DFT results

Within r²SCAN, GaIn<sub>2</sub>Au<sub>4</sub>Ba in R-3m is found to have an Au–In nearest-neighbor distance of 2.73 angstrom, an Au–Ga nearest-neighbor distance of 2.76 angstrom and a Ba–Au nearest-neighbor distance of 3.47 angstrom.
Within r²SCAN, PtCd<sub>2</sub>K<sub>3</sub>O<sub>6</sub> in C2/m is found to have a Pt–O nearest-neighbor distance of 2.02 angstrom, a Cd–O nearest-neighbor distance of 2.33 angstrom and a K–O nearest-neighbor distance of 2.61 angstrom.
RbEu2Cl6 in P-31m was studied in r2SCAN+rVV10, where its Eu–Cl nearest-neighbor distance equals 2.77 angstrom and its Rb–Cl nearest-neighbor distance equals 3.25 angstrom.
CrO<sub>5</sub>S in Pnma was studied in r2SCAN+U, where its S–O nearest-neighbor distance equals 1.47 angstrom and its Cr–O nearest-neighbor distance equals 1.78 angstrom.
MoY<sub>2</sub>Ba<sub>3</sub>O<sub>9</sub> in C2/c was studied in r²SCAN, where its Mo–O nearest-neighbor distance equals 1.93 angstrom, its Y–O nearest-neighbor distance equals 2.15 angstrom and its Ba–O nearest-neighbor distance equals 2.70 angstrom.
Within r2SCAN+rVV10, C12H15N3O in P-1 is found to have a H–N nearest-neighbor distance of 1.01 angstrom, a C–H nearest-neighbor distance of 1.08 angstrom, a C–O nearest-neighbor distance of 1.24 angstrom, a C–N nearest-neighbor distance of 1.29 angstrom and a first-neighbor distance r(C–C) of 1.39 angstrom.
Within r²SCAN, MgTeO<sub>3</sub> in Pnma is found to have a Te–O nearest-neighbor distance of 1.90 angstrom and a Mg–O nearest-neighbor distance of 2.11 angstrom.
LaNiAu in C2/m was studied in r²SCAN, where its first-neighbor distance r(Ni–Ni) equals 2.30 angstrom, its Ni–Au nearest-neighbor distance equals 2.55 angstrom and its La–Ni nearest-neighbor distance equals 3.10 angstrom.
Within r²SCAN, HgMnPoO6 in P312 is found to have a Mn–O nearest-neighbor distance of 1.90 angstrom, a Po–O nearest-neighbor distance of 2.06 angstrom and a Hg–O nearest-neighbor distance of 2.38 angstrom.
Within r²SCAN, Hf2AuAl3 in Fmmm is found to have an Au–Al nearest-neighbor distance of 2.55 angstrom and a Hf–Al nearest-neighbor distance of 2.99 angstrom.
Within r²SCAN, Ga<sub>2</sub>In in Cmmm is found to have a first-neighbor distance r(Ga–Ga) of 2.75 angstrom and an In–Ga nearest-neighbor distance of 3.00 angstrom.
Within r²SCAN, BaSr4InAl5 in P-6m2 is found to have a first-neighbor distance r(Al–Al) of 2.72 angstrom, a Ba–In nearest-neighbor distance of 3.40 angstrom and a Sr–Al nearest-neighbor distance of 3.41 angstrom.
SnGaPt<sub>2</sub>Sr in P2<sub>1</sub>/m was studied in r²SCAN, where its Pt–Ga nearest-neighbor distance equals 2.55 angstrom, its Pt–Sn nearest-neighbor distance equals 2.67 angstrom and its Sr–Pt nearest-neighbor distance equals 3.18 angstrom.
AmIBr in Pnma was studied in r2SCAN+rVV10, where its Am–Br nearest-neighbor distance equals 3.09 angstrom and its Am–I nearest-neighbor distance equals 3.44 angstrom.
Tl2YUS4 in P2/m was studied in r2SCAN+rVV10, where its Y–S nearest-neighbor distance equals 2.76 angstrom, its U–S nearest-neighbor distance equals 2.80 angstrom and its Tl–S nearest-neighbor distance equals 3.21 angstrom.
Within r²SCAN, henmilite Ca2Cu[B(OH)4]2(OH)4 in No. 2 is found to have a H–O nearest-neighbor distance of 0.96 angstrom, a B–O nearest-neighbor distance of 1.46 angstrom, a Cu–O nearest-neighbor distance of 1.94 angstrom and a Ca–O nearest-neighbor distance of 2.38 angstrom.